formula	space group	case	theory	remark	specific surface energy [J/m²]
(110) Sc3AgIn2 surface	P4/mmm, #123	7.1-Å-thick slab	HISS	doubtful: it includes the strain energy of another functional's geometry	1.15
(10-10) Zr3Ti3SiAs2 surface	P-62m, #189	12.0-Å-thick slab	r2SCAN+SOC	doubtful: it includes the strain energy of another functional's geometry	1.97
(11-20) RbTlZn2Sb2 surface	P-3m1, #164	4.5-Å-thick slab	DFT (LDA)	doubtful: it includes the strain energy of another functional's geometry	0.54
(110) Fr2Se surface	Fm-3m, #225	14.9-Å-thick slab	PET-MAD-S 1.6 (machine-learned potential)	-	0.14
KCdBiCl6	P312	(11-20) surface, 10.4 Å film	r2SCAN+SOC	doubtful: it includes the strain energy of another functional's geometry	0.22
(11-20) rhombohedral neodymium oxyfluoride surface	R-3m, #166	3.9-Å-thick slab	DFT-PBEsol	-	0.77
BaMg2AuZn	I4mm	(100) surface, 6.7 Å film	PET-OMat-S (machine-learned potential)	-	0.59
(111) Mn3Ir surface	Pm-3m, #221	8.2-Å-thick slab	MACE-MPA-0 (machine-learned potential)	-	2.13